Relaxed structures from a DFT study of Mo(C6H6)2 adsorbed on Si-terminated tetragonal MoSi2(112) precovered with 3.6 N(CH3)2 per nm²

They can include metastable forms and reference structures, such as a clean host or a free molecule. Learned potentials proposed many of the starting structures, and made any amorphous part.

A slab (C24H48Mo33N6Si80, net moment 0.2 μB), relaxed in rev-vdW-DF2 with the first 64 atoms held:
191
Lattice="12.8556 0 0 -0.0108 12.8556 0 0 0 30" pbc="T T F"
Si 0.033 0.033 6
Si 6.461 0.033 6
Si 3.244 3.247 6
Si 9.672 3.247 6
Si 0.028 6.461 6
Si 6.456 6.461 6
Si 3.239 9.675 6
Si 9.667 9.675 6
Si 4.03 0.817 6.673
Si 10.458 0.817 6.673
Si 0.814 4.031 6.673
Si 7.242 4.031 6.673
Si 4.025 7.245 6.673
Si 10.453 7.245 6.673
Si 0.808 10.459 6.673
Si 7.236 10.459 6.673
Mo 1.63 1.631 7.321
Mo 8.058 1.631 7.321
Mo 4.841 4.845 7.321
Mo 11.269 4.845 7.321
Mo 1.624 8.059 7.321
Mo 8.052 8.059 7.321
Mo 4.836 11.273 7.321
Mo 11.263 11.273 7.321
Si 5.657 2.445 7.968
Si 12.085 2.445 7.968
Si 2.44 5.659 7.968
Si 8.868 5.659 7.968
Si 5.652 8.873 7.968
Si 12.079 8.873 7.968
Si 2.435 12.087 7.968
Si 8.863 12.087 7.968
Si 0.015 0.015 8.641
Si 6.443 0.015 8.641
Si 3.226 3.229 8.641
Si 9.654 3.229 8.641
Si 0.01 6.443 8.641
Si 6.438 6.443 8.641
Si 3.221 9.657 8.641
Si 9.649 9.657 8.641
Mo 4.042 0.829 9.289
Mo 10.47 0.829 9.289
Mo 0.826 4.043 9.289
Mo 7.253 4.043 9.289
Mo 4.037 7.257 9.289
Mo 10.465 7.257 9.289
Mo 0.82 10.471 9.289
Mo 7.248 10.471 9.289
Si 1.642 1.643 9.937
Si 8.069 1.643 9.937
Si 4.853 4.857 9.937
Si 11.281 4.857 9.937
Si 1.636 8.071 9.937
Si 8.064 8.071 9.937
Si 4.847 11.285 9.937
Si 11.275 11.285 9.937
Si 5.639 2.427 10.609
Si 12.066 2.427 10.609
Si 2.422 5.641 10.609
Si 8.85 5.641 10.609
Si 5.633 8.855 10.609
Si 12.061 8.855 10.609
Si 2.417 12.069 10.609
Si 8.845 12.069 10.609
Mo 0.023 0.014 11.249
Mo 9.655 3.236 11.236
Mo 6.443 0.019 11.26
Mo 3.234 3.226 11.252
Mo 0.013 6.443 11.256
Mo 6.439 6.438 11.252
Mo 3.217 9.664 11.262
Mo 9.65 9.654 11.263
Si 4.018 0.814 11.841
Si 7.236 4.024 11.835
Si 10.456 0.8 11.857
Si 0.813 4.018 11.86
Si 4.01 7.248 11.876
Si 10.449 7.247 11.866
Si 0.798 10.458 11.872
Si 7.227 10.462 11.874
Si 8.075 1.625 12.731
Si 4.836 4.834 12.71
Si 11.28 4.855 12.738
Si 8.056 8.059 12.743
Si 1.633 1.651 12.77
Si 1.633 8.054 12.762
Si 4.85 11.258 12.758
Si 11.282 11.277 12.772
Mo 12.041 2.416 13.12
Mo 2.412 5.62 13.141
Mo 5.626 8.841 13.129
Mo 8.852 12.065 13.135
Mo 5.625 2.408 13.163
Mo 8.836 5.628 13.16
Mo 12.05 8.831 13.159
Mo 2.4 12.059 13.161
Si 0.038 0.056 13.829
Si 9.706 3.249 13.8
Si 3.248 3.269 13.85
Si 0.069 6.444 13.837
Si 6.464 6.46 13.822
Si 9.71 9.678 13.844
Si 3.268 9.647 13.852
Si 6.516 12.844 13.859
Si 4.073 0.682 14.288
Si 7.284 3.916 14.279
Si 10.362 0.829 14.479
Si 0.707 3.961 14.469
Si 4.122 6.992 14.493
Si 10.509 7.073 14.489
Si 7.362 10.198 14.482
Si 0.822 10.326 14.496
N 10.178 1.013 16.205
H 0.311 1.763 16.202
N 0.808 3.813 16.214
N 10.553 6.969 16.231
N 7.24 10.187 16.235
N 0.766 10.582 16.236
H 5.342 11.098 16.194
H 8.852 5.741 16.32
N 4.148 7.104 16.251
H 2.134 7.752 16.277
H 11.525 10.343 16.275
H 9.104 12.064 16.326
H 11.08 2.92 16.373
H 12.329 8.085 16.446
H 1.422 5.789 16.529
H 6.216 6.751 16.497
H 2.803 11.083 16.469
H 9.016 9.107 16.569
H 5.091 4.495 16.73
C 0.878 2.488 16.805
C 12.323 10.844 16.844
C 9.322 0.098 16.937
H 1.925 2.124 16.873
C 10.415 2.247 16.934
C 3.042 7.792 16.897
C 6.178 10.925 16.891
C 1.829 11.279 16.94
H 12.096 11.931 16.855
H 1.674 12.38 16.938
H 4.066 2.225 16.968
C 1.501 4.808 17.009
C 9.629 6.145 16.986
C 5.381 7.26 17.004
H 9.462 2.78 17.125
H 2.58 4.576 17.13
C 11.616 7.513 17.056
H 5.661 8.323 17.12
H 3.28 8.863 17.062
C 8.23 9.63 17.135
H 8.353 0.572 17.192
H 6.529 11.913 17.255
C 5.558 3.756 17.387
C 4.97 2.471 17.53
H 10.153 5.294 17.465
H 12.164 6.7 17.571
H 0.458 2.497 17.828
H 9.139 6.734 17.788
H 11.207 8.186 17.835
H 7.764 8.893 17.82
H 5.785 10.365 17.762
H 8.711 10.405 17.765
H 10.884 2.036 17.915
H 2.816 7.345 17.884
H 12.3 10.476 17.887
H 9.793 12.636 17.884
H 1.046 4.873 18.017
H 7.179 5.07 18.029
H 5.268 6.811 18.01
H 1.872 10.942 17.993
C 6.733 4.078 18.12
C 5.547 1.51 18.402
H 5.077 0.532 18.52
C 7.316 3.118 18.993
C 6.723 1.832 19.136
H 3.058 5.644 19.414
Mo 5.144 3.4 19.613
H 8.213 3.371 19.562
H 2.081 3.346 19.7
H 7.164 1.099 19.814
C 3.527 4.933 20.096
C 2.972 3.634 20.261
H 5.146 6.287 20.656
C 4.71 5.296 20.798
C 3.6 2.696 21.127
H 3.185 1.692 21.237
C 5.337 4.359 21.666
C 4.783 3.059 21.83
H 6.256 4.63 22.189
H 5.274 2.334 22.481

A slab (C24H48Mo33N6Si80), relaxed in rev-vdW-DF2 with the first 64 atoms held:
191
Lattice="12.8556 0 0 -0.0108 12.8556 0 0 0 30" pbc="T T F"
Si 0.033 0.033 6
Si 6.461 0.033 6
Si 3.244 3.247 6
Si 9.672 3.247 6
Si 0.028 6.461 6
Si 6.456 6.461 6
Si 3.239 9.675 6
Si 9.667 9.675 6
Si 4.03 0.817 6.673
Si 10.458 0.817 6.673
Si 0.814 4.031 6.673
Si 7.242 4.031 6.673
Si 4.025 7.245 6.673
Si 10.453 7.245 6.673
Si 0.808 10.459 6.673
Si 7.236 10.459 6.673
Mo 1.63 1.631 7.321
Mo 8.058 1.631 7.321
Mo 4.841 4.845 7.321
Mo 11.269 4.845 7.321
Mo 1.624 8.059 7.321
Mo 8.052 8.059 7.321
Mo 4.836 11.273 7.321
Mo 11.263 11.273 7.321
Si 5.657 2.445 7.968
Si 12.085 2.445 7.968
Si 2.44 5.659 7.968
Si 8.868 5.659 7.968
Si 5.652 8.873 7.968
Si 12.079 8.873 7.968
Si 2.435 12.087 7.968
Si 8.863 12.087 7.968
Si 0.015 0.015 8.641
Si 6.443 0.015 8.641
Si 3.226 3.229 8.641
Si 9.654 3.229 8.641
Si 0.01 6.443 8.641
Si 6.438 6.443 8.641
Si 3.221 9.657 8.641
Si 9.649 9.657 8.641
Mo 4.042 0.829 9.289
Mo 10.47 0.829 9.289
Mo 0.826 4.043 9.289
Mo 7.253 4.043 9.289
Mo 4.037 7.257 9.289
Mo 10.465 7.257 9.289
Mo 0.82 10.471 9.289
Mo 7.248 10.471 9.289
Si 1.642 1.643 9.937
Si 8.069 1.643 9.937
Si 4.853 4.857 9.937
Si 11.281 4.857 9.937
Si 1.636 8.071 9.937
Si 8.064 8.071 9.937
Si 4.847 11.285 9.937
Si 11.275 11.285 9.937
Si 5.639 2.427 10.609
Si 12.066 2.427 10.609
Si 2.422 5.641 10.609
Si 8.85 5.641 10.609
Si 5.633 8.855 10.609
Si 12.061 8.855 10.609
Si 2.417 12.069 10.609
Si 8.845 12.069 10.609
Mo 0.007 6.45 11.24
Mo 9.65 9.655 11.249
Mo 0.012 0.015 11.255
Mo 6.44 0.018 11.254
Mo 3.227 3.227 11.262
Mo 9.655 3.234 11.256
Mo 6.443 6.45 11.256
Mo 3.226 9.655 11.252
Si 10.444 7.235 11.843
Si 7.233 10.45 11.848
Si 4.029 0.812 11.878
Si 10.449 0.81 11.854
Si 0.813 4.025 11.864
Si 7.233 4.025 11.86
Si 4.03 7.226 11.87
Si 0.795 10.461 11.856
Si 1.629 1.632 12.746
Si 11.279 4.848 12.741
Si 1.623 8.071 12.735
Si 8.051 8.062 12.724
Si 4.821 11.29 12.727
Si 8.071 1.637 12.772
Si 4.85 4.87 12.801
Si 11.26 11.286 12.78
Mo 5.638 2.432 13.136
Mo 12.068 2.422 13.13
Mo 2.393 5.628 13.14
Mo 12.047 8.841 13.149
Mo 2.391 12.048 13.145
Mo 8.823 12.053 13.129
Mo 8.829 5.611 13.172
Mo 5.618 8.846 13.16
Si 0.029 0.058 13.84
Si 6.425 0.097 13.848
Si 9.698 3.238 13.837
Si 3.243 3.283 13.845
Si 0.03 6.484 13.816
Si 3.237 9.704 13.826
Si 6.443 6.496 13.853
Si 9.648 9.692 13.852
Si 10.381 7.232 14.293
Si 7.114 10.528 14.3
Si 10.42 0.791 14.437
Si 3.837 0.909 14.497
Si 7.142 4.005 14.49
Si 0.632 4.079 14.493
Si 3.752 7.333 14.477
Si 0.745 10.393 14.471
N 10.318 0.667 16.194
N 7.244 3.98 16.23
N 0.491 4.181 16.229
N 3.874 7.299 16.225
N 0.798 10.341 16.207
N 3.885 0.848 16.257
H 8.585 1.858 16.296
H 3.789 5.191 16.252
H 8.863 5.314 16.324
H 4.974 11.905 16.287
H 12.273 2.366 16.359
H 5.684 2.588 16.409
H 1.454 6.053 16.421
H 12.268 8.767 16.352
H 2.169 11.926 16.364
H 11.961 12.236 16.422
H 2.592 2.493 16.526
H 4.18 9.369 16.475
H 7.957 7.998 16.598
H 8.32 0.156 16.781
C 9.045 1.001 16.81
C 4.197 6.025 16.845
H 10.393 11.464 16.78
H 5.296 5.885 16.913
C 10.967 12.412 16.859
C 6.341 3.196 17.049
C 12.538 3.233 16.978
C 8.167 4.791 16.998
C 0.847 5.351 17.011
C 4.37 8.421 16.999
C 0.071 9.368 16.996
C 1.635 11.211 17.006
C 4.683 12.727 16.961
C 3.134 1.739 17.119
H 5.462 8.344 17.188
H 11.59 3.699 17.322
H 5.624 0.318 17.372
H 12.791 5.887 17.355
C 8.46 8.537 17.406
H 7.059 10.207 17.375
H 0.768 8.681 17.521
H 7.636 5.551 17.604
H 2.381 10.626 17.579
H 2.384 1.181 17.716
H 6.902 2.518 17.723
H 5.71 3.843 17.69
H 8.763 4.16 17.69
H 10.003 7.019 17.691
H 1.029 11.781 17.739
H 3.793 2.274 17.831
C 7.953 9.79 17.846
H 12.303 9.871 17.758
H 4.121 12.286 17.806
H 9.205 1.274 17.872
H 0.227 2.878 17.875
H 1.422 5.062 17.911
H 3.774 5.968 17.867
H 11.092 12.64 17.935
C 9.617 7.987 18.021
H 3.859 8.459 17.981
C 8.607 10.499 18.89
C 10.27 8.692 19.07
H 5.737 6.512 19.18
H 8.213 11.461 19.225
H 11.153 8.263 19.549
C 9.769 9.952 19.501
Mo 8.098 8.425 19.68
C 6.332 6.999 19.954
H 5.068 8.778 20.039
H 7.801 5.388 20.07
H 10.266 10.491 20.31
C 5.953 8.281 20.441
C 7.5 6.363 20.458
C 8.29 7.009 21.448
C 6.741 8.926 21.433
H 9.198 6.529 21.821
H 6.462 9.918 21.793
C 7.911 8.291 21.936
H 8.527 8.795 22.683

A slab (C24H48Mo33N6Si80), relaxed in rev-vdW-DF2 with the first 64 atoms held:
191
Lattice="12.8556 0 0 -0.0108 12.8556 0 0 0 30" pbc="T T F"
Si 0.033 0.033 6
Si 6.461 0.033 6
Si 3.244 3.247 6
Si 9.672 3.247 6
Si 0.028 6.461 6
Si 6.456 6.461 6
Si 3.239 9.675 6
Si 9.667 9.675 6
Si 4.03 0.817 6.673
Si 10.458 0.817 6.673
Si 0.814 4.031 6.673
Si 7.242 4.031 6.673
Si 4.025 7.245 6.673
Si 10.453 7.245 6.673
Si 0.808 10.459 6.673
Si 7.236 10.459 6.673
Mo 1.63 1.631 7.321
Mo 8.058 1.631 7.321
Mo 4.841 4.845 7.321
Mo 11.269 4.845 7.321
Mo 1.624 8.059 7.321
Mo 8.052 8.059 7.321
Mo 4.836 11.273 7.321
Mo 11.263 11.273 7.321
Si 5.657 2.445 7.968
Si 12.085 2.445 7.968
Si 2.44 5.659 7.968
Si 8.868 5.659 7.968
Si 5.652 8.873 7.968
Si 12.079 8.873 7.968
Si 2.435 12.087 7.968
Si 8.863 12.087 7.968
Si 0.015 0.015 8.641
Si 6.443 0.015 8.641
Si 3.226 3.229 8.641
Si 9.654 3.229 8.641
Si 0.01 6.443 8.641
Si 6.438 6.443 8.641
Si 3.221 9.657 8.641
Si 9.649 9.657 8.641
Mo 4.042 0.829 9.289
Mo 10.47 0.829 9.289
Mo 0.826 4.043 9.289
Mo 7.253 4.043 9.289
Mo 4.037 7.257 9.289
Mo 10.465 7.257 9.289
Mo 0.82 10.471 9.289
Mo 7.248 10.471 9.289
Si 1.642 1.643 9.937
Si 8.069 1.643 9.937
Si 4.853 4.857 9.937
Si 11.281 4.857 9.937
Si 1.636 8.071 9.937
Si 8.064 8.071 9.937
Si 4.847 11.285 9.937
Si 11.275 11.285 9.937
Si 5.639 2.427 10.609
Si 12.066 2.427 10.609
Si 2.422 5.641 10.609
Si 8.85 5.641 10.609
Si 5.633 8.855 10.609
Si 12.061 8.855 10.609
Si 2.417 12.069 10.609
Si 8.845 12.069 10.609
Mo 0.007 6.45 11.24
Mo 9.65 9.655 11.25
Mo 0.011 0.016 11.255
Mo 6.439 0.018 11.253
Mo 3.226 3.228 11.263
Mo 9.655 3.234 11.255
Mo 6.444 6.45 11.256
Mo 3.226 9.655 11.252
Si 10.443 7.236 11.841
Si 7.232 10.449 11.848
Si 4.029 0.811 11.877
Si 10.449 0.809 11.853
Si 0.813 4.025 11.864
Si 7.232 4.026 11.86
Si 4.03 7.226 11.871
Si 0.796 10.46 11.856
Si 1.628 1.631 12.747
Si 11.28 4.848 12.739
Si 1.623 8.072 12.734
Si 8.051 8.062 12.725
Si 4.82 11.29 12.727
Si 8.071 1.637 12.771
Si 4.851 4.87 12.802
Si 11.259 11.287 12.779
Mo 5.639 2.431 13.135
Mo 12.066 2.422 13.131
Mo 2.393 5.628 13.142
Mo 12.046 8.842 13.149
Mo 2.391 12.048 13.145
Mo 8.823 12.055 13.13
Mo 8.829 5.611 13.172
Mo 5.619 8.847 13.159
Si 0.025 0.058 13.84
Si 6.422 0.095 13.845
Si 9.698 3.241 13.835
Si 3.244 3.282 13.845
Si 0.033 6.486 13.817
Si 3.235 9.706 13.826
Si 6.444 6.495 13.853
Si 9.649 9.69 13.852
Si 10.387 7.225 14.29
Si 7.116 10.524 14.3
Si 10.41 0.797 14.438
Si 3.84 0.908 14.496
Si 7.149 3.995 14.489
Si 0.629 4.079 14.493
Si 3.749 7.34 14.478
Si 0.728 10.409 14.472
N 10.289 0.7 16.194
H 8.39 1.606 16.199
N 7.251 3.962 16.228
N 0.491 4.184 16.229
N 3.882 7.306 16.225
N 0.792 10.35 16.207
N 3.883 0.846 16.256
H 12.217 2.408 16.348
H 3.833 5.198 16.252
H 8.911 5.244 16.322
H 4.989 11.915 16.288
H 5.655 2.612 16.407
H 1.498 6.032 16.419
H 12.27 8.77 16.356
H 2.152 11.945 16.368
H 2.575 2.48 16.521
H 4.17 9.38 16.471
H 12.126 12.605 16.532
H 7.911 8.005 16.56
C 8.967 0.868 16.775
C 4.232 6.038 16.842
H 8.375 12.775 16.798
H 5.335 5.917 16.898
H 10.711 11.59 16.922
C 11.106 12.628 16.943
C 6.328 3.202 17.046
C 12.523 3.252 16.98
C 8.204 4.737 16.997
C 0.889 5.337 17.015
C 4.365 8.435 16.998
C 0.087 9.361 16.994
C 1.64 11.21 17.005
C 4.686 12.731 16.963
C 3.126 1.734 17.116
H 5.455 8.367 17.193
H 5.62 0.33 17.382
H 11.6 3.743 17.352
H -0.002 5.888 17.385
C 8.449 8.518 17.364
H 7.092 10.225 17.396
H 0.796 8.666 17.492
H 2.404 10.621 17.548
H 7.701 5.509 17.612
H 9.957 6.956 17.585
H 2.384 1.173 17.72
H 6.871 2.511 17.721
H 5.713 3.866 17.687
H 8.784 4.082 17.68
H 9.062 1.236 17.815
H 3.783 2.28 17.823
C 7.987 9.777 17.836
H 12.337 9.851 17.779
H 1.044 11.755 17.766
H 4.123 12.283 17.804
H 0.218 2.861 17.858
H 1.478 5.027 17.9
H 3.82 5.974 17.867
C 9.606 7.928 17.94
H 11.174 0.09 18.002
H 3.847 8.473 17.977
C 8.689 10.452 18.872
C 10.303 8.596 18.983
H 5.842 6.385 19.177
H 8.33 11.419 19.233
H 11.185 8.135 19.432
C 9.849 9.863 19.446
Mo 8.141 8.38 19.644
C 6.414 6.911 19.942
H 5.097 8.652 19.966
H 7.93 5.349 20.116
H 10.383 10.375 20.249
C 5.992 8.193 20.39
C 7.596 6.325 20.474
C 6.751 8.891 21.369
C 8.356 7.022 21.454
H 6.438 9.883 21.698
H 9.274 6.581 21.848
C 7.934 8.305 21.902
H 8.527 8.848 22.64

A slab (C24H48Mo33N6Si80), relaxed in rev-vdW-DF2 with the first 64 atoms held:
191
Lattice="12.8556 0 0 -0.0108 12.8556 0 0 0 30" pbc="T T F"
Si 0.033 0.033 6
Si 6.461 0.033 6
Si 3.244 3.247 6
Si 9.672 3.247 6
Si 0.028 6.461 6
Si 6.456 6.461 6
Si 3.239 9.675 6
Si 9.667 9.675 6
Si 4.03 0.817 6.673
Si 10.458 0.817 6.673
Si 0.814 4.031 6.673
Si 7.242 4.031 6.673
Si 4.025 7.245 6.673
Si 10.453 7.245 6.673
Si 0.808 10.459 6.673
Si 7.236 10.459 6.673
Mo 1.63 1.631 7.321
Mo 8.058 1.631 7.321
Mo 4.841 4.845 7.321
Mo 11.269 4.845 7.321
Mo 1.624 8.059 7.321
Mo 8.052 8.059 7.321
Mo 4.836 11.273 7.321
Mo 11.263 11.273 7.321
Si 5.657 2.445 7.968
Si 12.085 2.445 7.968
Si 2.44 5.659 7.968
Si 8.868 5.659 7.968
Si 5.652 8.873 7.968
Si 12.079 8.873 7.968
Si 2.435 12.087 7.968
Si 8.863 12.087 7.968
Si 0.015 0.015 8.641
Si 6.443 0.015 8.641
Si 3.226 3.229 8.641
Si 9.654 3.229 8.641
Si 0.01 6.443 8.641
Si 6.438 6.443 8.641
Si 3.221 9.657 8.641
Si 9.649 9.657 8.641
Mo 4.042 0.829 9.289
Mo 10.47 0.829 9.289
Mo 0.826 4.043 9.289
Mo 7.253 4.043 9.289
Mo 4.037 7.257 9.289
Mo 10.465 7.257 9.289
Mo 0.82 10.471 9.289
Mo 7.248 10.471 9.289
Si 1.642 1.643 9.937
Si 8.069 1.643 9.937
Si 4.853 4.857 9.937
Si 11.281 4.857 9.937
Si 1.636 8.071 9.937
Si 8.064 8.071 9.937
Si 4.847 11.285 9.937
Si 11.275 11.285 9.937
Si 5.639 2.427 10.609
Si 12.066 2.427 10.609
Si 2.422 5.641 10.609
Si 8.85 5.641 10.609
Si 5.633 8.855 10.609
Si 12.061 8.855 10.609
Si 2.417 12.069 10.609
Si 8.845 12.069 10.609
Mo 9.656 3.236 11.25
Mo 3.227 9.655 11.25
Mo 9.651 9.656 11.249
Mo 0.013 0.014 11.253
Mo 6.441 0.015 11.253
Mo 3.229 3.226 11.262
Mo 0.009 6.447 11.253
Mo 6.443 6.446 11.256
Si 10.44 7.244 11.843
Si 4.022 0.814 11.872
Si 10.451 0.806 11.855
Si 0.811 4.028 11.866
Si 7.238 4.025 11.86
Si 4.008 7.252 11.877
Si 0.8 10.451 11.857
Si 7.229 10.451 11.854
Si 4.848 4.833 12.737
Si 11.291 4.838 12.729
Si 8.061 8.062 12.722
Si 4.822 11.28 12.731
Si 1.638 1.625 12.759
Si 8.076 1.63 12.763
Si 1.649 8.069 12.788
Si 11.269 11.28 12.782
Mo 5.645 2.424 13.136
Mo 12.06 2.418 13.128
Mo 2.412 5.615 13.143
Mo 12.05 8.84 13.146
Mo 2.391 12.052 13.139
Mo 8.824 12.054 13.141
Mo 8.828 5.615 13.175
Mo 5.624 8.847 13.153
Si 0.043 0.043 13.84
Si 6.447 0.051 13.827
Si 9.714 3.224 13.821
Si 6.485 6.447 13.822
Si 0.095 6.454 13.849
Si 3.28 9.675 13.847
Si 9.687 9.658 13.85
Si 3.282 3.225 13.855
Si 10.515 7.097 14.286
Si 7.24 10.392 14.317
Si 4.029 0.721 14.495
Si 10.466 0.726 14.457
Si 7.284 3.846 14.491
Si 0.819 3.882 14.479
Si 4.161 6.931 14.477
Si 0.801 10.357 14.466
H 8.241 1.041 16.145
N 10.326 0.723 16.207
N 0.73 3.949 16.22
N 7.335 3.885 16.229
N 4.152 7.114 16.226
H 2.091 7.555 16.234
N 0.767 10.36 16.203
N 4.029 0.663 16.255
H 11.692 3.018 16.288
H 9.162 4.915 16.347
H 12.128 8.886 16.318
H 2.357 1.941 16.434
H 5.546 2.803 16.389
H 2.259 11.829 16.383
H 5.516 12.043 16.372
H 2.552 4.986 16.483
H 12.374 0.493 16.625
H 6.213 6.832 16.57
H 8.42 7.697 16.729
C 9.007 0.613 16.81
C 3 7.778 16.811
H 3.135 8.88 16.817
C 12.36 3.616 16.923
H 5.638 8.499 16.896
C 6.244 3.363 17.029
C 8.377 4.52 17.01
C 1.641 4.723 17.04
C 5.367 7.421 16.955
C 12.743 9.513 16.979
C 1.606 11.213 17.018
H 8.714 12.416 17.024
C 4.937 12.709 17.029
C 11.395 0.307 17.092
C 3.135 1.475 17.058
H 11.815 4.536 17.229
H 11.319 12.084 17.34
H 1.162 5.661 17.386
H 5.679 4.177 17.529
H 5.663 0.474 17.608
H 3.676 2.285 17.589
H 7.984 5.361 17.613
C 8.952 8.175 17.556
H 7.621 9.9 17.625
H 12.063 10.116 17.61
H 8.843 3.792 17.708
H 10.431 6.581 17.738
H 0.464 8.85 17.657
H 2.244 10.612 17.697
H 0.995 11.881 17.655
H 2.628 0.86 17.828
H 8.985 1.175 17.764
H 6.624 2.683 17.817
H 12.585 3.043 17.843
H 4.388 12.071 17.752
H 1.933 4.148 17.941
H 2.849 7.444 17.856
H 11.352 0.874 18.042
H 5.227 7.164 18.019
C 10.094 7.547 18.122
C 8.505 9.425 18.06
C 9.209 10.056 19.122
C 10.793 8.17 19.192
H 6.402 5.884 19.348
H 8.863 11.016 19.511
H 11.666 7.683 19.632
C 10.354 9.43 19.688
Mo 8.629 7.967 19.833
C 6.947 6.439 20.112
H 5.568 8.133 20.109
H 8.515 4.934 20.305
C 6.474 7.709 20.546
H 10.888 9.909 20.511
C 8.143 5.898 20.658
C 7.195 8.436 21.532
C 8.864 6.623 21.646
H 6.843 9.417 21.855
H 9.792 6.218 22.054
C 8.389 7.891 22.085
H 8.953 8.456 22.829

A slab (C24H48Mo33N6Si80), relaxed in rev-vdW-DF2 with the first 64 atoms held:
191
Lattice="12.8556 0 0 -0.0108 12.8556 0 0 0 30" pbc="T T F"
Si 0.033 0.033 6
Si 6.461 0.033 6
Si 3.244 3.247 6
Si 9.672 3.247 6
Si 0.028 6.461 6
Si 6.456 6.461 6
Si 3.239 9.675 6
Si 9.667 9.675 6
Si 4.03 0.817 6.673
Si 10.458 0.817 6.673
Si 0.814 4.031 6.673
Si 7.242 4.031 6.673
Si 4.025 7.245 6.673
Si 10.453 7.245 6.673
Si 0.808 10.459 6.673
Si 7.236 10.459 6.673
Mo 1.63 1.631 7.321
Mo 8.058 1.631 7.321
Mo 4.841 4.845 7.321
Mo 11.269 4.845 7.321
Mo 1.624 8.059 7.321
Mo 8.052 8.059 7.321
Mo 4.836 11.273 7.321
Mo 11.263 11.273 7.321
Si 5.657 2.445 7.968
Si 12.085 2.445 7.968
Si 2.44 5.659 7.968
Si 8.868 5.659 7.968
Si 5.652 8.873 7.968
Si 12.079 8.873 7.968
Si 2.435 12.087 7.968
Si 8.863 12.087 7.968
Si 0.015 0.015 8.641
Si 6.443 0.015 8.641
Si 3.226 3.229 8.641
Si 9.654 3.229 8.641
Si 0.01 6.443 8.641
Si 6.438 6.443 8.641
Si 3.221 9.657 8.641
Si 9.649 9.657 8.641
Mo 4.042 0.829 9.289
Mo 10.47 0.829 9.289
Mo 0.826 4.043 9.289
Mo 7.253 4.043 9.289
Mo 4.037 7.257 9.289
Mo 10.465 7.257 9.289
Mo 0.82 10.471 9.289
Mo 7.248 10.471 9.289
Si 1.642 1.643 9.937
Si 8.069 1.643 9.937
Si 4.853 4.857 9.937
Si 11.281 4.857 9.937
Si 1.636 8.071 9.937
Si 8.064 8.071 9.937
Si 4.847 11.285 9.937
Si 11.275 11.285 9.937
Si 5.639 2.427 10.609
Si 12.066 2.427 10.609
Si 2.422 5.641 10.609
Si 8.85 5.641 10.609
Si 5.633 8.855 10.609
Si 12.061 8.855 10.609
Si 2.417 12.069 10.609
Si 8.845 12.069 10.609
Mo 9.649 3.237 11.243
Mo 6.442 6.443 11.247
Mo 0.023 0.011 11.26
Mo 6.443 0.012 11.252
Mo 3.226 3.23 11.251
Mo 0.008 6.448 11.264
Mo 3.217 9.667 11.252
Mo 9.657 9.657 11.265
Si 4.021 0.809 11.837
Si 0.817 10.438 11.844
Si 10.45 0.814 11.863
Si 0.813 4.016 11.863
Si 7.243 4.024 11.857
Si 4.01 7.243 11.854
Si 10.445 7.243 11.865
Si 7.225 10.458 11.867
Si 1.619 1.645 12.741
Si 4.854 4.848 12.749
Si 11.273 4.848 12.737
Si 4.841 11.259 12.748
Si 11.25 11.291 12.73
Si 8.055 1.65 12.771
Si 1.642 8.067 12.782
Si 8.057 8.071 12.755
Mo 5.623 2.411 13.136
Mo 12.039 2.414 13.127
Mo 2.423 5.63 13.127
Mo 5.617 8.831 13.132
Mo 8.842 12.071 13.133
Mo 8.842 5.639 13.153
Mo 12.03 8.824 13.192
Mo 2.4 12.056 13.174
Si 6.491 0 13.83
Si 3.213 3.292 13.841
Si 9.655 3.306 13.819
Si 0.056 6.451 13.839
Si 6.469 6.485 13.819
Si 9.655 9.703 13.849
Si 12.846 0.103 13.867
Si 3.257 9.674 13.856
Si 3.986 0.829 14.277
Si 0.6 10.557 14.282
Si 10.238 0.915 14.483
Si 0.641 4.058 14.474
Si 7.043 4.091 14.47
Si 4.013 7.132 14.456
Si 10.404 7.147 14.512
Si 7.252 10.33 14.481
H 1.435 1.905 16.059
N 10.111 1.071 16.22
H 6.562 1.909 16.182
N 0.692 3.875 16.22
N 6.857 3.996 16.211
N 4.046 7.118 16.192
N 7.15 10.366 16.235
H 5.249 11.28 16.231
H 2.529 5.683 16.317
N 10.539 7.176 16.255
H 11.916 8.763 16.324
H 11.219 2.856 16.38
H 5.705 8.393 16.355
H 8.914 12.199 16.367
H 9.241 5.545 16.485
H 8.806 9.116 16.532
H 6.961 6.071 16.577
H 2.466 12.013 16.561
H 12.655 5.713 16.679
C 1.305 2.702 16.809
C 6.379 2.774 16.834
C 10.419 2.317 16.908
C 3.019 6.438 16.949
C 6.11 11.127 16.902
C 9.188 0.229 16.962
H 5.286 2.816 17.037
H 9.529 2.979 16.967
C 4.877 8.013 16.97
C 11.357 8.105 17.006
H 1.812 9.629 16.963
C 6.664 5.141 17.081
C 9.764 6.288 17.101
C 8.083 9.703 17.119
H 8.252 0.77 17.201
H 2.304 2.932 17.243
C 0.185 4.819 17.189
H 6.463 12.126 17.235
H 2.239 7.135 17.32
H 4.308 8.882 17.343
H 5.6 5.234 17.368
H 12.268 0.389 17.477
H 11.57 10.86 17.54
H 0.672 2.302 17.621
C 2.61 11.571 17.551
H 9.018 6.849 17.697
H 12.085 7.574 17.653
H 10.73 8.732 17.669
H 6.897 2.609 17.798
H 12.211 4.377 17.779
H 10.42 5.751 17.813
H 3.456 5.928 17.832
H 7.555 9.003 17.799
C 2.239 10.218 17.781
H 8.648 10.416 17.753
H 5.744 10.587 17.794
H 10.753 2.113 17.942
H 0.964 5.13 17.912
H 5.295 7.487 17.85
H 9.624 12.758 17.919
H 7.261 5.037 18.008
H 3.424 0.541 18.434
C 12.283 12.711 18.43
C 11.885 11.347 18.465
C 3.147 12.351 18.611
C 2.41 9.641 19.072
H 2.115 8.604 19.25
Mo 1.137 11.502 19.286
C 12.723 0.499 19.625
H 0.184 1.544 19.602
H 11.654 9.566 19.707
C 11.933 10.621 19.687
C 3.323 11.775 19.901
C 2.959 10.419 20.129
H 3.725 12.377 20.718
C 12.763 12.63 20.848
C 12.379 11.261 20.878
H 3.08 9.98 21.122
H 0.269 0.264 21.758
H 12.434 10.698 21.812
